Computed values

Within DFT-PBEsol, Ti₄TaCo₅ (P4/mmm) is found to have a magnetic moment of 0.18 Bohr magnetons per atom.
Within WC, D019 WCo3 (P63/mmc) (-2% uniaxial strain along [0001]) is found to have a magnetic moment of 0.20 Bohr magnetons per atom.
Within r2SCAN+rVV10, LaCo₃Pd₂ (Cmmm) (-3% uniaxial strain along [010]) is found to have a magnetic moment of 0.85 Bohr magnetons per atom.
Within DFT-PBEsol, Cu4MnSe4 (I-42m) (at 16 GPa) is found to have a magnetic moment of 0.33 Bohr magnetons per atom.